## gas-phase reaction PtO2 → Pt + O2
ωB97M(2)//PBE0-D3(BJ) results
remark: not checked against measurements; spin-orbit coupling is treated only roughly; a ground state's spin is unsure
reaction enthalpy at 298 K: 360.1 kJ/mol

## SiCl3 adsorbate on the silicon-terminated (112) face of tetragonal-phase MoSi2
rev-vdW-DF2 results
remark: this method missed its lab check; some starts fell apart, so it may be short-lived
formation energy (against HCl(g), SiH4(g) and H2(g)): -3.52 eV

## the reaction SiH3Br* → SiH2Br* + H* on Si-terminated C49-TiSi2(021) (axes a < c < b)
optB88-vdW//rev-vdW-DF2 results
remark: the same calculation in rev-vdW-DF2 missed its lab check; the saddle has no imaginary mode on a rigid slab
activation barrier from the adsorbed reactant: 0.07 eV
energy of the transition state relative to the gas-phase reactant: -0.26 eV

## (111) twin boundary in m-ZrO2
r²SCAN results
remark: not checked against measurements
grain boundary energy: 0.974 J/m²
excess volume per area: 0.11 Å

## reaction Ru(acac)2(CO)2(g) + 2 SiH4(g) → Ru(s) + 2 SiH3OC(CH3)(CHC(CH3)(O))(g) + 1/2 C2H4(g) + CO2(g), acac: acetylacetonate
optB88-vdW//rev-vdW-DF2 results
remark: this method missed its lab check, putting depositions too far uphill
electronic reaction energy: -0.76 eV
reaction free energy with each gas at 1 bar (200 °C): -1.07 eV
reaction free energy with each gas at 1 bar (300 °C): -1.16 eV
reaction free energy with each gas at 1 bar (400 °C): -1.26 eV

## surface reaction HBr* + O* → OH* + Br* on the W(110) surface
optB88-vdW//rev-vdW-DF2 results
remark: not checked against measurements
reaction energy (each species adsorbed separately): -1.17 eV

## hydrogenated amorphous SiC with 42 atomic percent hydrogen (simulated as Si40C44H60), reaction Si-Si + HF → Si-F + H-Si of one molecule with one Si-Si bond, search over bonds of this kind, lowest result
r2SCAN on r2SCAN+rVV10 geometries results
remark: barely checked against measurements; the glass is a bond-switching model; probably about 0.2 eV too low, to judge by coupled cluster on molecules
transition-state energy (relative to the free gas and the empty glass): 0.82 eV

## M-phase (P21/c) Hf0.5Zr0.5O2 (110) film with 8 layers of metal ions and vacuum on both sides, alternating Hf/Zr planes, under +1.5% in-plane biaxial strain, no adsorbates
r2SCAN+rVV10 results
remark: not checked against measurements
in-plane stress along the cell's 5.35 Å edge (of the equally strained bulk crystal, positive if tensile): 3.86 GPa
in-plane stress perpendicular to the cell's 5.35 Å edge (of the equally strained bulk crystal, positive if tensile): 6.14 GPa
in-plane shear stress magnitude along the cell's 5.35 Å edge (of the equally strained bulk crystal): 0.01 GPa
surface stress along the cell's 5.35 Å edge (positive if tensile): -1.51 N/m
surface stress perpendicular to the cell's 5.35 Å edge (positive if tensile): 1.48 N/m
magnitude of the shear surface stress along the cell's 5.35 Å edge: 0.14 N/m

## dissociative electron capture by gaseous CH2Br to give CHBr + H⁻
r2SCAN-D4//ωB97X-D3(BJ) results
remark: not checked against measurements; a ground state's spin is unsure
thermochemical threshold energy at 0 K: 3.74 eV

## the gas-phase ion-pair formation e⁻ + MeCH=NH → HCNH⁺ + CH3⁻ + e⁻, parent molecule: ethanimine
r2SCAN-D4//ωB97X-D3(BJ) results
remark: not checked against measurements
thermochemical threshold energy at 0 K: 10.96 eV

## Al3Zr (space group I4/mmm), zirconium on the aluminum site, D0_23-ordered, aluminum site at Wyckoff 4e
LAK + defect scattering theory results
remark: not checked against measurements
residual resistivity in the dilute limit (averaged over directions): 26.7 μΩ cm per at.%

## an adatom of C on free-standing monolayer 2H-WS2
rev-vdW-DF2 results
remark: the same atoms are lower as another defect; such values missed their lab check
transition level above valence band (0/-1): 1.91 eV
transition level below conduction band (0/-1): -0.04 eV
transition level relative to the vacuum level (0/-1): -4.02 eV